{"compound": "cubic TaN(100)/YB2(10-11)", "method": "r2SCAN+rVV10", "work of separation W_sep [J/m2]": 2.53, "d_min (film–substrate) [angstrom]": 2.10, "contact potential difference (CPD) [eV]": -0.180}
{"compound": "tetragonal YSi2(001)/LaNi2(100)", "method": "r2SCAN+rVV10", "work of separation W_sep [J/m2]": 3.19, "d_min (film–substrate) [angstrom]": 2.16, "contact potential difference (CPD) [eV]": 1.15}